LDA predicts that MnRbTe$_2$ (I$\bar{4}$m2) ((001) plane strained biaxially by +3%, remaining dimensions unchanged) has a density of states within about 0.2 eV of the Fermi energy of 0.459 states/eV per atom, a Fermi velocity averaged over the Fermi surface of 3.609 10⁵ m/s, a spin polarization near the Fermi level of 98.66 %, a max. atomic spin moment m$_s$ of 3.968 Bohr magnetons and a half-trace of the in-plane stress tensor (compression negative) of 1.918 GPa.